- HfZr2TiN4 (Pmm2): SevenNet-l3i5 (machine-learned potential) isotropic shear modulus μ (Hill approximation) 133.5 GPa, Young's modulus (Voigt–Reuss–Hill average) 343.3 GPa, Poisson's ratio (Voigt–Reuss–Hill average) 0.286, polycrystalline longitudinal sound velocity 7.282 km/s, transverse sound velocity vt of the polycrystalline aggregate 3.986 km/s, Debye temperature from elastic wave velocities 586.5 K
- TiNbPtAl3 (Amm2): PET-OMat-S (machine-learned potential) isotropic shear modulus μ (Hill approximation) 74.56 GPa, Young's modulus (Voigt–Reuss–Hill average) 189.9 GPa, Poisson's ratio (Voigt–Reuss–Hill average) 0.274, polycrystalline longitudinal sound velocity 5.734 km/s, transverse sound velocity vt of the polycrystalline aggregate 3.200 km/s, Debye temperature from elastic wave velocities 422.3 K
- ordered ScSe0.5Te0.5 (R3m): PET-OMat-S (machine-learned potential) isotropic shear modulus μ (Hill approximation) 36.94 GPa, Young's modulus (Voigt–Reuss–Hill average) 93.82 GPa, C11 106.6 GPa, C12 36.13 GPa, C13 52.68 GPa, C33 121.3 GPa
- Ca3Hg2Ga (P4/mmm): MACE-MPA-0 (machine-learned potential) isotropic shear modulus μ (Hill approximation) 21.09 GPa, Young's modulus (Voigt–Reuss–Hill average) 51.81 GPa, C11 54.67 GPa, C12 20.30 GPa, C13 21.28 GPa, C33 50.89 GPa
- SrMgIn2 (Fm-3m): MACE-MPA-0 (machine-learned potential) isotropic shear modulus μ (Hill approximation) 10.36 GPa, Young's modulus (Voigt–Reuss–Hill average) 27.96 GPa, C11 45.57 GPa, C12 23.62 GPa, C44 9.97 GPa, Poisson's ratio (Voigt–Reuss–Hill average) 0.349
- PbLa2TiO6 (R-3): SevenNet-0 (machine-learned potential) isotropic shear modulus μ (Hill approximation) 36.16 GPa, Young's modulus (Voigt–Reuss–Hill average) 96.52 GPa, C11 194.3 GPa, C12 104.9 GPa, C13 44.46 GPa, C33 135.5 GPa
- Zr4B2SnGe (P-6m2): PET-MAD-S 1.6 (machine-learned potential) isotropic shear modulus μ (Hill approximation) 68.22 GPa, Young's modulus (Voigt–Reuss–Hill average) 167.7 GPa, C11 179.7 GPa, C12 57.55 GPa, C13 66.62 GPa, C33 189.9 GPa
- WNbCu3Al3 (P4mm): PET-OMAD-S (machine-learned potential) isotropic shear modulus μ (Hill approximation) 66.54 GPa, Young's modulus (Voigt–Reuss–Hill average) 173.7 GPa, C11 205.9 GPa, C12 135.7 GPa, C13 110.5 GPa, C33 213.0 GPa
- Hf3TaRh2 (P4/mmm): PET-MAD-S 1.6 (machine-learned potential) isotropic shear modulus μ (Hill approximation) 41.46 GPa, Young's modulus (Voigt–Reuss–Hill average) 113.6 GPa, C11 183.9 GPa, C12 157.8 GPa, C13 112.3 GPa, C33 183.4 GPa
- HfTi2MoN4 (P3m1): MACE-MPA-0 (machine-learned potential) isotropic shear modulus μ (Hill approximation) 153.7 GPa, Young's modulus (Voigt–Reuss–Hill average) 387.7 GPa, C11 516.5 GPa, C12 163.3 GPa, C13 155.2 GPa, C33 457.9 GPa
- Hg2ZnSSe2 (P3m1): GGA-PBEsol isotropic shear modulus μ (Hill approximation) 17.02 GPa, Young's modulus (Voigt–Reuss–Hill average) 46.38 GPa, C11 74.31 GPa, C12 44.65 GPa, C13 41.96 GPa, C33 105.8 GPa
- CaAl2P2 (R-3m): PET-OMAD-S (machine-learned potential) isotropic shear modulus μ (Hill approximation) 44.82 GPa, Young's modulus (Voigt–Reuss–Hill average) 110.2 GPa, C11 143.3 GPa, C12 32.55 GPa, C13 35.60 GPa, C33 119.2 GPa